DFT results

tetradymite Bi<sub>2</sub>Te<sub>2</sub>S by r²SCAN + spin-orbit coupling (remark: The undoped crystal's own electrons and holes change the coefficient by 10 μV/K or more up to 10¹⁸ per cm³ at 300 K, up to 10¹⁹ at 600 K and up to 10²⁰ at 900 K, and the second set's often at heavier doping and lower temperature too. Those values, of which some even have their sign reversed, hang on the gap, and on giving electrons and holes the same relaxation time. r2SCAN usually makes a gap too narrow. HSE06 gives these bands a gap of 0.18 eV) → intrinsic σ/τ at room temperature 0.049 ×10¹⁸ per Ω m s, intrinsic σ/τ at 600 K 0.77 ×10¹⁸ per Ω m s, intrinsic σ/τ at 900 K 2.5 ×10¹⁸ per Ω m s
ordered Sr<sub>0.5</sub>Ca<sub>0.5</sub>GeN<sub>2</sub> (I-4, tetragonal) by r²SCAN → maximum longitudinal piezoelectric stress coefficient 1.39 C m⁻², longitudinal d<sub>max</sub> 16.1 pC/N, maximum shear piezoelectric coefficient d 69.7 pC/N, hydrostatic piezoelectric strain coefficient (magnitude) 0.0 pC/N, maximum longitudinal piezoelectric voltage coefficient 93.6 mV m/N, maximum thickness-mode electromechanical coupling coefficient k_t² 6.5 %
B27 titanium monosilicide, at a temperature of 300 K by r²SCAN → percentage ratio of third-order to harmonic forces under classical thermal sampling 13, four-phonon percentage of the total scattering rate of heat-carrying phonons 2, percent of lattice heat conduction due to interband phonon tunneling 0.00
NiRhTaO6 (P42nm), at 300 K by r²SCAN+U → κ<sub>L</sub> ∥ a (within one 100 nm grain) 3.8 W/(m·K), κ<sub>L</sub> ∥ b (within one 100 nm grain) 3.8 W/(m·K), c-axis κ<sub>ph</sub> within one 100 nm crystallite 3.6 W/(m·K)